Simulation summary

1. indium gallium oxide (amorphous, 1 In per 1 Ga), In atom (with a share of the trapped electrons; neighbours O at 2.14, 2.16 and 2.17 Å; nearest metal Ga at 2.67 Å; 3.5 Å from the defect) at interstitial H (charge -1; as a hydroxyl; nearest metals Ga at 2.4 Å, Ga at 2.5 Å, In at 2.7 Å, In at 2.7 Å and Ga at 2.7 Å): HSE06 on r²SCAN geometries (remark: such values missed their lab check, which had only other elements; a learned potential made the glass; metals trap two of the electrons, and in HSE06 such forms are almost never as stable as charge +1; includes a lasting rearrangement of the glass) QCC C_Q for In-115 -440 MHz, quadrupole asymmetry parameter η 0.49
2. O migration toward the interior of NiSi at its Ni/Si-terminated (111) facet, axes b < a < c, the most weakly bound atom of an adsorbed layer of 5.2 O atoms/nm² (4 per cell), with the others left on the surface, from its most stable site up to 2.15 Å deep to that 2.15 to 4.3 Å deep: rev-vdW-DF2 + harmonic transition-state theory (remark: not checked against measurements; the layer reconstructs the surface, and other reconstructions may be lower; a lower route may have been missed) rate constant at 200 °C expressed as log₁₀(k/s⁻¹) -6.0, rate constant at 300 °C expressed as log₁₀(k/s⁻¹) -2.6, rate constant at 400 °C expressed as log₁₀(k/s⁻¹) -0.2
3. platinum mercury phosphide Pt5HgP [P4/mmm], cell and coordinates from the r²SCAN meta-GGA: r²SCAN + Boltzmann transport with a constant mean free path (remark: not checked against measurements) transverse orbital magnetoresistance ratio averaged over three axes for field times mean free path of 100 T nm 1.9 %, transverse orbital magnetoresistance ratio averaged over three axes for field times mean free path of 1000 T nm 41 %, longitudinal orbital MR (three-axis average, field × mean free path = 100 T nm) 0.59 %, longitudinal orbital MR (three-axis average, field × mean free path = 1000 T nm) 13 %
4. substitutional Ta_Hf defect at the (100) 180° domain wall of Pca2_1 Hf0.5Zr0.5O2, with the tetragonal pattern reversed and the polar layers in register, cations ordered in planes that alternate along c, charge +1, defect at (0, 0, 0) of the non-polar parent's cell, one defect per 51 Å² of wall: LDA on r²SCAN+rVV10 geometries (remark: not checked against measurements; uncorrected for its images' field, which can attract the wall) energy of attraction between the defect and the domain wall (negative if they repel) 0.077 eV, absolute difference in defect energy between the two domains 0.003 eV
5. gas-phase electron-impact dissociative ionization RuOCl2 + e⁻ → Cl⁺ + RuOCl + 2e⁻: PBE0-D3(BJ)//ωB97X-D3(BJ) (remark: not checked against measurements; a ground state's spin is unsure) reaction threshold energy from thermochemistry at 0 K 16.43 eV
6. amorphous mixed oxide of indium, gallium and zinc in the atomic proportions 4:2:3, O atom (neighbours In at 2.16 Å (which has 5 O), In at 2.27 Å (5 O), In at 2.29 Å (6 O), In at 2.38 Å (6 O); 2.02 Å from the defect) at an O vacancy (charge +2; the missing O was bonded to 3 In and 1 Ga; nearest metals In at 2.0 Å, In at 2.4 Å, In at 2.7 Å, Ga at 2.9 Å and In at 3.2 Å): r²SCAN with half a core hole (remark: such values missed their lab check; a learned potential made the glass) ΔE_onset (O K-edge XAS, relative to the same atom without the defect) -0.31 eV, E_centroid(with defect) − E_centroid(without defect) for the same atom's O K-edge absorption -0.53 eV
7. one excess Ca atom in hydrogenated a-SiCN at 39 at.% H, total charge 0, sample mean over the set of cells: r²SCAN+rVV10 on r²SCAN geometries (remark: not checked against measurements; the glass is a bond-switching model; a lower path may be missing) barrier for 10 Å migration out of its deepest site 2.57 eV
8. surface reaction CH2CH* + O* ⟶ C2H2* + OH* on the Ru(10-11) slab: harmonic transition-state theory on rev-vdW-DF2 (remark: this method missed its lab check on barriers) log₁₀(k1/s⁻¹), forward step, per site with θ = 1 for each adsorbed reactant, T = 200 °C 4.6, log₁₀(k1/s⁻¹), forward step, per site with θ = 1 for each adsorbed reactant, T = 300 °C 6.1, log₁₀(k1/s⁻¹), forward step, per site with θ = 1 for each adsorbed reactant, T = 400 °C 7.2, base-10 logarithm of the per-site reverse rate constant in s⁻¹ at 300 °C and unit coverages 5.1
9. hexagonal lanthanum oxide, interstitial H next to interstitial H, charge +2, at a 4-fold site of O, C1 but nearly Cs symmetry, local vibrational mode: the 2nd highest of 6, shared by the defect's H and H: r2SCAN meta-GGA isotope shift of the harmonic frequency on replacing both H atoms of the defect with D -835.9 cm-1, H/D wavenumber ratio in the harmonic approximation on deuteration of both of the defect's hydrogen atoms 1.368, harmonic isotopic shift on replacing ¹⁶O with ¹⁸O at a site 0.99 Å from the defect's H -8.9 cm-1
10. gas-phase ion-pair formation e⁻ + WO(NMe2)2 → WO(NMe2)⁺ + NMe2⁻ + e⁻: ωB97M-V//ωB97X-D3(BJ) (remark: not checked against measurements; a ground state's spin is unsure; spin-contaminated) reaction threshold energy from thermochemistry at 0 K 10.93 eV
11. amorphous mixed oxide of indium, gallium and zinc in the atomic proportions 1:3:6, H atom (of a hydroxyl; nearest O at 1.013 and 1.61 Å; its O has Ga at 2.01 Å (which has 4 O), Zn at 2.07 Å (4 O), In at 2.27 Å (5 O)) at interstitial H (charge +1; as a hydroxyl; nearest metals Ga at 2.4 Å, In at 2.6 Å, In at 2.6 Å, Zn at 2.7 Å and Zn at 2.9 Å): r2SCAN meta-GGA (remark: such values missed their lab check, which had only other elements; a learned potential made the glass) ²H quadrupole coupling C_Q (eQV_zz/h) 0.163 MHz, quadrupole asymmetry parameter η 0.02
12. surface-bound CH3C(CH2)(CH3)N on silicon-terminated Mo5Si3(110): optB88-vdW//rev-vdW-DF2 (remark: the same calculation in rev-vdW-DF2 missed its lab check) formation energy taking CH4(g), NH3(g) and H2(g) as reference states 1.94 eV